Calculations on Hf4BP3 [Pm-3m] with AM05 yield a Voigt-Reuss-Hill Poisson ratio ν_VRH of 0.256, a longitudinal acoustic velocity (polycrystalline average) of 5.380 km/s, a polycrystalline transverse sound velocity of 3.082 km/s and an elastic Debye temperature θ_D of 400.6 K.